First-principles data

Within PET-OMAD-S (machine-learned potential), WRuO4 (Cmmm) is found to have a lowest zone-centre optic mode frequency (negative when imaginary) of 91.16 cm-1.

The (100) surface of GaAlP2 (P-4m2) (13.6 Å film) was studied in HSE06@PBE, where its CBM depth below vacuum equals 4.2 eV.

The (100) surface of MnP-type WP (Pnma) (11.4 Å film) was studied in GGA-PBEsol, where its average distance from each atom to its closest neighbor equals 2.443 angstrom, its z_max − z_min of the slab's atomic positions equals 10.25 angstrom and its minimum distance between any two atoms equals 2.410 angstrom.

Within GGA-PBEsol, SnSi5GeC5 (Cm) is found to have a cell volume per atom of 13 Å³ per atom.